Simulation summary

compound & space group & method & linear dichroism of the O K edge [Mb] & depth of the O K edge's first peak under the conduction band by the Bethe-Salpeter equation [eV] \\
\hline
Sr$_{2}$Ge$_{3}$O$_{8}$ & C2/m & BSE on r²SCAN & 2.28 & -0.6 \\
RbH2I3O9 & P1 & BSE on r²SCAN & 9.12 & 2.4 \\